DFT results

According to derived from HSE06, and from the study of a defect (r²SCAN, against HSE06's band edges), a vanadium dopant on an aluminum site in Sr3Al2P4 in C2/c, no. 15 has an energy separation between the vanadium acceptor level and the closer band edge of 0.44 eV.